{"compound": "amorphous In-Ga-Zn oxide (In:Ga:Zn = 2:2:1)", "system": "O atom (bonded to 4 In; 2.73 Å from the defect) at interstitial H (charge -1; as a hydroxyl; nearest metals Ga at 2.6 Å, In at 2.6 Å, Ga at 2.6 Å, In at 2.7 Å and Ga at 3.1 Å)", "method": "DFT (r2SCAN)", "remark": "not checked against measurements; a learned potential made the glass; it may ionize in a larger cell; metals trap two of the electrons, and in HSE06 such forms are almost never as stable as charge +1; without the cell's charged background, about 0.2 eV higher per unit of positive charge; with the core hole its sign may differ", "initial-state O 1s binding-energy shift (relative to its element's mean in the defect-free film) [eV]": 0.06, "initial-state O 1s binding-energy shift (relative to the same atom without the defect) [eV]": -0.08}
{"compound": "amorphous InGaZnO4 of low density (5.53 g/cm³)", "system": "O atom (bonded to 1 In, 1 Ga and 1 Zn; 2.89 Å from the defect) at interstitial H (charge -1; as a hydroxyl; nearest metals Ga at 2.4 Å, Ga at 2.5 Å, Zn at 2.5 Å, Zn at 2.7 Å and In at 2.9 Å)", "method": "DFT (r2SCAN)", "remark": "not checked against measurements; a learned potential made the glass; metals trap two of the electrons, and in HSE06 such forms are almost never as stable as charge +1; includes a lasting rearrangement of the glass; without the cell's charged background, about 0.2 eV higher per unit of positive charge; with the core hole its sign may differ", "initial-state O 1s binding-energy shift (relative to its element's mean in the defect-free film) [eV]": -0.72, "initial-state O 1s binding-energy shift (relative to the same atom without the defect) [eV]": 0.08}
{"compound": "amorphous Ga-Zn-O with Ga:Zn = 1:1", "system": "O atom (bonded to 2 Ga and 1 Zn; 3.58 Å from the defect) at interstitial H (charge -1; as a hydroxyl; nearest metals Zn at 2.3 Å, Ga at 2.3 Å, Ga at 2.5 Å, Ga at 3.2 Å and Zn at 3.3 Å)", "method": "DFT (r2SCAN)", "remark": "not checked against measurements; a learned potential made the glass; it may ionize in a larger cell; metals trap two of the electrons, and in HSE06 such forms are almost never as stable as charge +1; includes a lasting rearrangement of the glass; without the cell's charged background, about 0.2 eV higher per unit of positive charge; with the core hole its sign may differ", "initial-state O 1s binding-energy shift (relative to its element's mean in the defect-free film) [eV]": -0.24, "initial-state O 1s binding-energy shift (relative to the same atom without the defect) [eV]": 0.11}
{"compound": "amorphous In-Ga-Zn oxide (In:Ga:Zn = 3:1:2)", "system": "O atom (of a hydroxyl; neighbours In at 2.14 Å (which has 6 O), In at 2.31 Å (6 O), In at 2.46 Å (6 O); H at 0.977 Å; 0.98 Å from the defect) at interstitial H (charge +1; as a hydroxyl; nearest metals In at 2.6 Å, In at 2.7 Å, In at 2.8 Å, Ga at 2.8 Å and In at 2.9 Å)", "method": "DFT (r2SCAN)", "remark": "not checked against measurements; a learned potential made the glass; without the cell's charged background, about 0.2 eV higher per unit of positive charge; with the core hole its sign may differ", "initial-state O 1s binding-energy shift (relative to its element's mean in the defect-free film) [eV]": 0.80, "initial-state O 1s binding-energy shift (relative to the same atom without the defect) [eV]": 1.51}
{"compound": "amorphous In-Zn-O with In:Zn = 5:1", "system": "O atom (bonded to 3 In and 1 Zn; 3.64 Å from the defect) at an O vacancy (charge 0; the missing O was bonded to 4 In; nearest metals In at 2.0 Å, In at 2.1 Å, In at 2.3 Å, In at 2.4 Å and In at 3.5 Å)", "method": "DFT (r2SCAN)", "remark": "not checked against measurements; a learned potential made the glass; it may ionize in a larger cell; with the core hole its sign may differ", "initial-state O 1s binding-energy shift (relative to its element's mean in the defect-free film) [eV]": -0.15, "initial-state O 1s binding-energy shift (relative to the same atom without the defect) [eV]": 0.06}
{"compound": "amorphous indium gallium zinc oxide with an atomic ratio of In:Ga:Zn = 4:1:1", "system": "O atom (bonded to 4 In; 2.94 Å from the defect) (the higher in shift of 2 such) at interstitial H (charge +1; as a hydroxyl; nearest metals In at 2.5 Å, In at 2.6 Å, In at 2.8 Å, Ga at 3.1 Å and In at 3.1 Å)", "method": "DFT (r2SCAN)", "remark": "not checked against measurements; a learned potential made the glass; without the cell's charged background, about 0.2 eV higher per unit of positive charge; with the core hole its sign may differ", "initial-state O 1s binding-energy shift (relative to its element's mean in the defect-free film) [eV]": -0.10, "initial-state O 1s binding-energy shift (relative to the same atom without the defect) [eV]": 0.21}
{"compound": "amorphous indium gallium zinc oxide with an atomic ratio of In:Ga:Zn = 2:1:1", "system": "O atom (bonded to 2 In, 1 Ga and 1 Zn; to 2 In and 1 Ga without the defect; 3.25 Å from the defect) at interstitial H (charge -1; as a hydroxyl; nearest metals In at 2.5 Å, Zn at 2.6 Å, Ga at 2.6 Å, In at 2.6 Å and In at 3.0 Å)", "method": "DFT (r2SCAN)", "remark": "not checked against measurements; a learned potential made the glass; it may ionize in a larger cell; metals trap two of the electrons, and in HSE06 such forms are almost never as stable as charge +1; includes a lasting rearrangement of the glass; without the cell's charged background, about 0.2 eV higher per unit of positive charge; with the core hole its sign may differ", "initial-state O 1s binding-energy shift (relative to its element's mean in the defect-free film) [eV]": -0.06, "initial-state O 1s binding-energy shift (relative to the same atom without the defect) [eV]": -0.21}
{"compound": "amorphous indium gallium zinc oxide with an atomic ratio of In:Ga:Zn = 1:3:6", "system": "O atom (bonded to 1 Ga and 3 Zn; 1.57 Å from the defect) at an O vacancy (charge +2; the missing O was bonded to 1 Ga and 3 Zn; nearest metals Zn at 2.1 Å, Ga at 2.3 Å, Zn at 2.5 Å, Zn at 2.6 Å and Zn at 3.1 Å)", "method": "DFT (r2SCAN)", "remark": "not checked against measurements; a learned potential made the glass; includes a lasting rearrangement of the glass; without the cell's charged background, about 0.2 eV higher per unit of positive charge; with the core hole its sign may differ", "initial-state O 1s binding-energy shift (relative to its element's mean in the defect-free film) [eV]": 0.45, "initial-state O 1s binding-energy shift (relative to the same atom without the defect) [eV]": 0.43}
{"compound": "amorphous indium gallium zinc oxide with an atomic ratio of In:Ga:Zn = 1:3:2", "system": "O atom (bonded to 1 In and 2 Ga; 3.10 Å from the defect) at an O vacancy (charge 0; the missing O was bonded to 1 In, 1 Ga and 1 Zn; nearest metals Ga at 1.4 Å, Zn at 1.6 Å, In at 2.4 Å, Ga at 3.1 Å and In at 3.4 Å)", "method": "DFT (r2SCAN)", "remark": "not checked against measurements; a learned potential made the glass; with the core hole its sign may differ", "initial-state O 1s binding-energy shift (relative to its element's mean in the defect-free film) [eV]": 0.07, "initial-state O 1s binding-energy shift (relative to the same atom without the defect) [eV]": -0.36}
{"compound": "amorphous indium gallium zinc oxide with an atomic ratio of In:Ga:Zn = 1:4:1", "system": "O atom (bonded to 3 Ga and 1 Zn; 3.84 Å from the defect) at an O vacancy (charge +2; the missing O was bonded to 1 In and 2 Ga; nearest metals Ga at 2.1 Å, Ga at 2.3 Å, Ga at 2.5 Å, In at 2.9 Å and Ga at 2.9 Å)", "method": "DFT (r2SCAN)", "remark": "not checked against measurements; a learned potential made the glass; without the cell's charged background, about 0.2 eV higher per unit of positive charge; with the core hole its sign may differ", "initial-state O 1s binding-energy shift (relative to its element's mean in the defect-free film) [eV]": 0.91, "initial-state O 1s binding-energy shift (relative to the same atom without the defect) [eV]": 0.55}
{"compound": "amorphous indium gallium zinc oxide with an atomic ratio of In:Ga:Zn = 1:1:2", "system": "O atom (bonded to 1 In and 3 Zn; 3.68 Å from the defect) at an O vacancy (charge +2; the missing O was bonded to 1 In, 1 Ga and 2 Zn; nearest metals Zn at 1.8 Å, In at 2.3 Å, Zn at 2.5 Å, Zn at 3.0 Å and Ga at 3.1 Å)", "method": "DFT (r2SCAN)", "remark": "not checked against measurements; a learned potential made the glass; includes a lasting rearrangement of the glass; without the cell's charged background, about 0.2 eV higher per unit of positive charge; with the core hole its sign may differ", "initial-state O 1s binding-energy shift (relative to its element's mean in the defect-free film) [eV]": -0.27, "initial-state O 1s binding-energy shift (relative to the same atom without the defect) [eV]": -0.07}
{"compound": "amorphous In-Zn-O with In:Zn = 1:3", "system": "O atom (bonded to 3 In and 2 Zn; 3.48 Å from the defect) at interstitial H (charge +1; as a hydroxyl; nearest metals Zn at 2.4 Å, Zn at 2.5 Å, Zn at 2.5 Å, Zn at 2.5 Å and In at 2.6 Å)", "method": "DFT (r2SCAN)", "remark": "not checked against measurements; a learned potential made the glass; without the cell's charged background, about 0.2 eV higher per unit of positive charge; with the core hole its sign may differ", "initial-state O 1s binding-energy shift (relative to its element's mean in the defect-free film) [eV]": -0.08, "initial-state O 1s binding-energy shift (relative to the same atom without the defect) [eV]": -0.03}
{"compound": "amorphous indium gallium zinc oxide with an atomic ratio of In:Ga:Zn = 3:2:1", "system": "O atom (bonded to 1 In and 2 Ga; 3.47 Å from the defect) at interstitial H (charge +1; as a hydroxyl; nearest metals Ga at 2.4 Å, Zn at 2.5 Å, Ga at 3.1 Å, In at 3.2 Å and Zn at 3.7 Å)", "method": "DFT (r2SCAN)", "remark": "not checked against measurements; a learned potential made the glass; without the cell's charged background, about 0.2 eV higher per unit of positive charge; with the core hole its sign may differ", "initial-state O 1s binding-energy shift (relative to its element's mean in the defect-free film) [eV]": 0.35, "initial-state O 1s binding-energy shift (relative to the same atom without the defect) [eV]": 0.14}
{"compound": "amorphous In-Zn-O with In:Zn = 1:1", "system": "O atom (bonded to 2 In and 1 Zn; to 3 In and 1 Zn without the defect; 3.63 Å from the defect) at an O vacancy holding one H (charge -1; as H on metal; the missing O was bonded to 2 In and 1 Zn; nearest metals In at 1.6 Å, In at 1.8 Å, Zn at 2.3 Å, In at 3.2 Å and In at 3.3 Å)", "method": "DFT (r2SCAN)", "remark": "not checked against measurements; a learned potential made the glass; the structure isn't a minimum in HSE06; it may ionize in a larger cell; metals trap two of the electrons, and in HSE06 such forms are almost never as stable as charge +1; without the cell's charged background, about 0.2 eV higher per unit of positive charge; with the core hole its sign may differ", "initial-state O 1s binding-energy shift (relative to its element's mean in the defect-free film) [eV]": -0.27, "initial-state O 1s binding-energy shift (relative to the same atom without the defect) [eV]": -0.13}
{"compound": "amorphous indium gallium zinc oxide with an atomic ratio of In:Ga:Zn = 4:2:3", "system": "O atom (bonded to 3 In; 3.18 Å from the defect) at an O vacancy holding one H (charge -1; as H on metal; the missing O was bonded to 3 In; nearest metals In at 1.4 Å, In at 2.1 Å, In at 2.3 Å, Zn at 2.9 Å and Zn at 3.3 Å)", "method": "DFT (r2SCAN)", "remark": "not checked against measurements; a learned potential made the glass; it may ionize in a larger cell; metals trap two of the electrons, and in HSE06 such forms are almost never as stable as charge +1; without the cell's charged background, about 0.2 eV higher per unit of positive charge; with the core hole its sign may differ", "initial-state O 1s binding-energy shift (relative to its element's mean in the defect-free film) [eV]": -0.60, "initial-state O 1s binding-energy shift (relative to the same atom without the defect) [eV]": -0.13}
{"compound": "amorphous indium gallium zinc oxide with an atomic ratio of In:Ga:Zn = 5:1:6", "system": "O atom (bonded to 2 In and 2 Zn; 3.21 Å from the defect) at interstitial H (charge +1; as a hydroxyl; nearest metals Zn at 2.6 Å, In at 2.7 Å, In at 2.7 Å, In at 2.9 Å and Zn at 2.9 Å)", "method": "DFT (r2SCAN)", "remark": "not checked against measurements; a learned potential made the glass; without the cell's charged background, about 0.2 eV higher per unit of positive charge; with the core hole its sign may differ", "initial-state O 1s binding-energy shift (relative to its element's mean in the defect-free film) [eV]": 0.35, "initial-state O 1s binding-energy shift (relative to the same atom without the defect) [eV]": 0.29}